a film of rhombohedral NiS (112̄0) on tetragonal BaTe₃ (100) was studied in r2SCAN+rVV10, where its shortest nearest-neighbour distance across the interface equals 2.57 Å and its interfacial dipole energy equals 0.823 eV.
Within r2SCAN+rVV10, a film of δ-Ni₂Si (001) on α-B₆O (011̄2) is found to have a shortest nearest-neighbour distance across the interface of 1.89 Å and an interfacial dipole energy of 0.130 eV.
Within r2SCAN+rVV10, a film of fcc Ag (111) on monoclinic ScNbO₄ (010) is found to have a shortest nearest-neighbour distance across the interface of 2.42 Å and an interfacial dipole energy of 0.470 eV.
Within r2SCAN+rVV10, Fm-3m Au(100) on P-4m2 HgCdTe2(001) [zincblende (100)] is found to have a shortest nearest-neighbour distance across the interface of 2.80 Å and an interfacial dipole energy of 0.813 eV.
a film of fcc Au (100) on rock-salt KF (100) was studied in r2SCAN+rVV10, where its shortest nearest-neighbour distance across the interface equals 2.68 Å and its interfacial dipole energy equals 1.24 eV.
a film of cubic ZrIr₃ (100) on orthorhombic PbZrO₃ (100) was studied in r2SCAN+rVV10, where its shortest nearest-neighbour distance across the interface equals 2.13 Å and its interfacial dipole energy equals 1.09 eV.
Within r2SCAN+rVV10, Fm-3m Cu(110) on Pnma SrY2O4(001) is found to have a shortest nearest-neighbour distance across the interface of 1.97 Å and an interfacial dipole energy of 1.59 eV.
Within r2SCAN+rVV10, a film of δ-NbN (100) on orthorhombic SrCaSn (100) is found to have a shortest nearest-neighbour distance across the interface of 2.41 Å and an interfacial dipole energy of 0.890 eV.
a film of PbFCl-type BaHBr (001) on cubic Si (100), lattice match 2 was studied in r2SCAN+rVV10, where its shortest nearest-neighbour distance across the interface equals 2.67 Å and its interfacial dipole energy equals -0.603 eV.
a film of orthorhombic Co₂Si (100) on monoclinic As₂Te₃ (201) was studied in r2SCAN+rVV10, where its shortest nearest-neighbour distance across the interface equals 2.23 Å and its interfacial dipole energy equals -0.599 eV.
Within r2SCAN+rVV10, a film of tetragonal MnPd (001) on cubic PbS (100) is found to have a shortest nearest-neighbour distance across the interface of 2.52 Å and an interfacial dipole energy of 0.584 eV.
Within r2SCAN+rVV10, a film of body-centered tetragonal In (101) on rhombohedral Al₄C₃ (0001) is found to have a shortest nearest-neighbour distance across the interface of 2.76 Å and an interfacial dipole energy of 0.977 eV.